| crystal | symmetry | system | theory | remark | result |
|---|---|---|---|---|---|
| clean (111) facet of Cu | - | (cyclopentadienyl)tris(dimethylamido)hafnium adsorbed on a full inhibitor layer of hexafluoroacetylacetone (enol) (bound by Hhfac → C5HO2F6* + ½ H2; 2.7 per nm²), less one molecule per cell,, surface cell area 1.48 nm², p = 10 Pa | transition-state theory on optB88-vdW//r2SCAN+rVV10 | not checked against measurements; the inhibitors move aside, over an unknown barrier; with estimated vibrations | common logarithm of the fraction of sites occupied by the intact molecule at equilibrium at 250 °C, disregarding reactions -2.4 |
| zinc-blende InP | F-43m | Ti on In's site, charge +1, no free-carrier scattering, 1e20 defects/cm³ | r2SCAN + T-matrix and Boltzmann transport | this method missed its lab check on dopants that give free carriers; the defect's scattering is probably a little low | average inverse relaxation time for phonon-defect scattering at 0.5 THz 0.056 ns⁻¹; average inverse relaxation time for phonon-defect scattering at 1 THz 1.4 ns⁻¹; average inverse relaxation time for phonon-defect scattering at 1.5 THz 11 ns⁻¹; average inverse relaxation time for phonon-defect scattering at 2 THz 35 ns⁻¹; average inverse relaxation time for phonon-defect scattering at 3 THz 88 ns⁻¹ |
| PdSi | Pnma | off-center N on Pd's site | RPBE | not checked against measurements | defect formation energy relative to the lowest-energy N site at the Pd-rich limit where a native defect becomes spontaneous 0.00 eV; defect formation energy relative to the lowest-energy N site at the Si-rich limit where a native defect becomes spontaneous 0.00 eV; relative formation energy of N (most stable site = 0) at chemical potentials midway between the two limits 0.00 eV |
| amorphous SiO2 with 4.1 OH per nm² | - | band of the O-H stretch of hydrogen-bonded OH bonded to Si (the higher in wavenumber of 2 such; one mode per cell) at the reacting site before the step O-H* + Hf(NEtMe)4 → O-Hf(NEtMe)3* + HNEtMe, 1.5 nm² cell | DFT (PBEsol) | not checked against measurements; one small patch, and a learned potential made the glass | infrared intensity I$_{⊥}$ (per cell, field perpendicular to the surface plane) 12 km/mol |
| aqueous cleavage of the Hf-O bond of Hf(OH)3-OSi(OH)3 (a cluster model of a silicate of Hf) by acid hydrolysis with H3O⁺ | - | hydrolysis reaction, 3 additional explicit waters, etchant concentration 1 mol/L | B3LYP-D4/C-PCM | this method missed its lab check; the metal has fewer neighbors than in many solids, so may react far more easily than its film; the metal may hold too few waters; ωB97M-V's barriers on metals are below measured ones; forms with a further bridge, which can be much lower, were left out | Gibbs free energy rise ΔG (25 °C, between the two barrier-defining points of ωB97M-V) 56.0 kJ mol⁻¹ |
| dissociative ionization of gaseous CF$_{3}$OH into CF$_{2}$OH + F⁺ + 2 e⁻ by electron impact | - | parent molecule: trifluoromethanol | PBE0-D3(BJ)//ωB97X-D3(BJ) | - | 0 K thermochemical threshold energy 22.73 eV |
| amorphous mixed oxide of indium, gallium and zinc in the atomic proportions 2:1:1 | - | O atom (bonded to 3 In and 1 Zn; 3.14 Å from the defect) at an O vacancy (charge +2; the missing O was bonded to 3 In and 1 Zn; nearest metals In at 2.4 Å, Zn at 2.5 Å, In at 2.6 Å, In at 2.6 Å and In at 3.4 Å) | r2SCAN meta-GGA | not checked against measurements; a learned potential made the glass; without the cell's charged background, about 0.2 eV higher per unit of positive charge; with the core hole its sign may differ | O 1s binding energy shift in the initial-state approximation, relative to the O mean in the pristine film -0.03 eV; initial-state O 1s core-level binding energy shift relative to the same atom in the defect-free structure 0.06 eV |
| cyclic CH$_{2}$CH$_{2}$CH$_{2}$CH$_{2}$CH$_{2}$CH$_{2}$ adsorbed on the Ir(111) surface | - | - | r2SCAN+rVV10//rev-vdW-DF2 | the same calculation in rev-vdW-DF2 missed its lab check on binding energies | Gibbs adsorption energy within the harmonic approximation at 200 °C and 10 Pa 0.17 eV; Gibbs adsorption energy within the harmonic approximation at 300 °C and 10 Pa 0.40 eV; Gibbs adsorption energy within the harmonic approximation at 400 °C and 10 Pa 0.63 eV |
| isolated system of one neutral helium atom and one neutral krypton atom | - | lowest-energy state found, with respect to the isolated atoms | scalar-relativistic PBE0 | the same calculation in r2SCAN missed its lab check on noble gases' repulsion below 80 eV | potential energy of interaction with the atoms 0.7 Å apart 72.96 eV; potential energy of interaction with the atoms 0.8 Å apart 48.66 eV; potential energy of interaction with the atoms 0.9 Å apart 34.52 eV; potential energy of interaction with the atoms 1 Å apart 25.32 eV; potential energy of interaction with the atoms 1.1 Å apart 18.62 eV; potential energy of interaction with the atoms 1.2 Å apart 13.72 eV |
| polar orthorhombic (Pca21) HfO$_{2}$ with In on 18.8% of the cation sites and compensating vacancies on 4.69% of the O sites | - | at zero stress, single quasirandom Hf$_{26}$In$_{6}$O$_{61}$ supercell without domain walls, tensor axes: 1 long axis, 3 along P (P = 0 in fluorite) | HSE06 hybrid DFT | not checked against measurements; the polar phase is strongly distorted | piezoelectric modulus d$_{31}$ -2.1 pm/V; piezoelectric modulus d$_{32}$ -1.1 pm/V; piezoelectric modulus d$_{15}$ 1.1 pm/V; piezoelectric modulus d$_{24}$ 12.8 pm/V |
| attack of aqueous HF on GeH(SiH$_{3}$)(OH)–H (molecular model of SiGe) with Ge–H bond rupture | - | 1 M etchant, 3 more waters treated explicitly, associative channel | ωB97M-V/SMD//B3LYP-D4 | this method missed its lab check; ωB97M-V's barriers for Ge and SiGe are far above those from measured etch rates | activation free energy at 25 °C (largest rise from the reactants or any earlier minimum) 128.1 kJ mol⁻¹; log₁₀(k$_{TST}$/s⁻¹) per bond (25 °C, [etchant] = 1 M) -9.7; log_10 of the per-bond second-order Eyring rate constant (M⁻¹ s⁻¹) at 25 °C in the dilute limit -9.7 |
| a free-standing (110) film of 12 cation layers cut from rock salt (Fm-3m) ZnO | - | bare | r2SCAN+rVV10 | the same calculation in HSE06 missed its lab check; the k-mesh can miss a band edge | average bulk-referenced IP of the two surfaces 5.66 eV |